| Formula | Space group | Theory | Result |
|---|---|---|---|
| HfGeO4 | I41/a | HSE06 | HSE06 Fermi surface complexity factor for electrons 4.9; m_e* (HSE06, lightest direction) 0.64 mₑ; effective mass m* of electrons along the axis of largest mass from the HSE06 hybrid functional 2.03 mₑ; smallest HSE06 direct gap between the first and second conduction bands near the band edge 0.67 eV; assured electron complexity factor (HSE06) 4.9; assured HSE06 electron DOS effective mass 2.38 mₑ |
| Sr3Cu8Sn4 | P63mc | r2SCAN | F adsorption energy (r2SCAN) -2.843 eV |